Within DFT (PBEsol), Co (cobalt metal) (space group P6₃/mmc) (stretched along [21̄1̄3], otherwise unconstrained) (remark: this method missed its lab check; in PBEsol an instability sets in before the peak) is found to have a theoretical tensile strength, taken at the first true-stress peak of 20.1 GPa and a normalised ideal strength σid/E of 0.062.
Within PBEsol on r²SCAN+rVV10 geometries, a shorted capacitor of wurtzite Al0.75Y0.25N (0001) between Ni(111) electrodes (8 cation planes thick, ordered alloy with zigzag chains of the rarer cation, fcc Ni strained to fit the film, abrupt single-domain model) (remark: the same calculation in r2SCAN+rVV10 missed its lab check; includes any change in the interface's bonding) is found to have an n-type Schottky barrier for P away from the electrode relative to P toward it of -0.38 eV.
Within binary-encounter-Bethe (BEB) theory on G0W0 levels//ωB97X-D3(BJ), gaseous SnMe2(vinyl) (name: dimethyl(vinyl)tin) (remark: not checked against measurements) is found to have an electron-impact total ionization cross section (TICS) at 8 eV of 0.107 Å², an electron-impact total ionization cross section (TICS) at 10 eV of 0.497 Å², an electron-impact total ionization cross section (TICS) at 12 eV of 1.59 Å², an electron-impact total ionization cross section (TICS) at 15 eV of 3.54 Å², an electron-impact total ionization cross section (TICS) at 20 eV of 7.49 Å² and an electron-impact total ionization cross section (TICS) at 30 eV of 12.7 Å².
Within DD-r²SCAN + one-dimensional multiphonon theory with HSE06 coupling, Ge on Si's site next to interstitial N in diamond cubic Si (space group Fd-3m) (net spin 0 μB at charge +1 and 1 μB at charge 0) (remark: depends on where the coupling is taken; such values missed their lab check badly, and real capture can be far faster) is found to have a direct multiphonon hole capture cross-section at 300 K, charge state 0 of 3.8e-18 cm².
single Y atom on freestanding InSe monolayer with one Se vacancy in the top Se layer was studied in HSE06+rVV10 on r²SCAN+rVV10 geometries (remark: not checked against measurements; may not be converged; a trap on the path costs more to leave; from below, a trap on the path costs more to leave), where its ΔE‡ for downward passage through the sheet, relative to the landing site on the upper face equals 0.75 eV and its permeation barrier through the sheet from the lower side, relative to the adsorption site where the atom lands equals 0.33 eV.
Within r²SCAN+rVV10, the band of the C-C stretch of CH3 bonded to C (mixed with the wag of CH2 bonded to C and Ru; rock of CH2 bonded to C and Ru; the higher in wavenumber of 2 such; one mode per cell) at the reacting site after the step Ru(dmbd)(CO)3 → Ru(dmbd)(CO)2* + CO* (dmbd = 2,3-dimethylbutadiene) on clean W(110) surface (cell area 1.1 nm²) (remark: the product may have lower forms) is found to have a mean length of the bonds involved in the stretch of 1.498 Å, a bond-projected interatomic force constant in Cartesian coordinates of 20.3 eV/Å² and an assigned motion's contribution to the vibrational band of 30 %.
Within TASK, an N vacancy near the interface of SiO2 on Si3N4 (model 2) (distance to interface 2 = 2.2 Å, in a-Si₃N₄, Si coordination number 3) (remark: one site in one model; a metastable level in HSE06; the defect moves or rebonds away from this site; the same calculation in HSE06 missed its lab check) is found to have a thermodynamic transition level ε(-2/-3) relative to the valence band maximum of amorphous Si₃N₄ of 3.25 eV.
Within rev-vdW-DF2, an ordered monolayer of the amine C12H27N (R-NH2 → RNH2*, R = dodecyl) on bare AlN(101̄0) surface (remark: not checked against measurements; a small difference, which magnifies errors; at one density or more, protons moved, so the layer isn't quite the equation's product) is found to have a grafting energy per additional molecule between grafting densities of 2.59 and 3.24 nm⁻² (negative = favourable) of -3.2 eV and a grafting energy per additional molecule between grafting densities of 3.24 and 4.32 nm⁻² (negative = favourable) of -3.0 eV.
Re substituted at the Ru position in non-crystalline Ru₈₀P₂₀ (arithmetic mean over sites) was studied in r2SCAN meta-GGA (remark: this method missed its lab check; a learned potential made the glass; sites were chosen for an easy hop of the host's atom), where its vacancy-mechanism activation energy referenced to Ru self-diffusion, ΔEm − Eb with Eb positive for attraction equals 0.23 eV.
6-atom Zn cluster on α-cristobalite SiO₂(101) with 4.9 F per 100 Å² (best structure from the search, no reaction with the substrate) was studied in HSE06+D3(BJ)//r²SCAN+rVV10 (remark: the same calculation in r2SCAN+rVV10 missed its lab check; a larger cell may hold a lower, longer shape), where its Eb/n relative to isolated adatoms (positive = attractive) equals 0.10 eV, its binding energy per atom relative to free atoms (positive = bound) equals 0.34 eV and its fragmentation energy into adsorbed clusters of 4 and 2 atoms equals 0.20 eV.
Ge–Si bond cleavage in Ge(SiH₃)(OH)₂-SiH₃ (a cluster model of SiGe) by OH⁻ in aqueous solution (plus 4 explicit H2O, etchant conc. 1 M, proceeding associatively) was studied in B3LYP-D4/C-PCM (remark: this method missed its lab check; ωB97M-V's barriers for Ge and SiGe are far above those from measured etch rates), where its rise in G at 25 °C evaluated between the same two points as the ωB97M-V barrier equals 90.9 kJ mol⁻¹.
Within r2SCAN meta-GGA, Rh impurity in V₂N (divanadium nitride) (space group P3̄1m) (element-rich limits at μi = μi(pure element) or where a vacancy formation energy reaches zero, other compounds neglected) (remark: this method missed its lab check) is found to have an equilibrium Ea for V-vacancy-assisted diffusion from the ground-state site, V-rich of 4.97 eV and an equilibrium activation energy Q for diffusion via V vacancies in the N-rich limit, measured from its lowest-energy site of 3.33 eV.